Simulation summary

At the HSE06+D3(BJ) level, HgB2C8N8 [P-3m1] shows an energy of formation of 0.40 eV/atom. At the DFT-PBEsol level, BaSr2PbSb2O [I4mm] shows an energy of formation of -1.34 eV/atom. According to MACE-MPA-0 (machine-learned potential), Cd3Sn2ZnO6 [C2] has an energy of formation of -1.17 eV/atom. According to DFT (r2SCAN), AlIn5As6 [P-31m] has an energy of formation of -0.11 eV/atom. According to N12, Cu3Sn2Pb [R32] has an energy of formation of 0.03 eV/atom. At the DFT (r2SCAN) level, TlNiF6 [R-3] shows an energy of formation of -1.93 eV/atom. According to DFT-PBEsol, Zn3HgW2O8 [P1] has an energy of formation of -1.61 eV/atom. According to AM05, RuCo2Al3 [P4/mmm] has an energy of formation of -0.62 eV/atom. According to DFT-PBEsol, Cd3MgSeTe3 [Pmm2] has an energy of formation of -0.53 eV/atom. At the SG4 level, WPdSi2 [P4/mmm] shows an energy of formation of -0.28 eV/atom. At the PET-OMat-S (machine-learned potential) level, Pb6SSe4Te [P3m1] shows an energy of formation of -0.53 eV/atom. At the DFT (r2SCAN) level, Ca3Se2Te [P-3m1] shows an energy of formation of -2.17 eV/atom.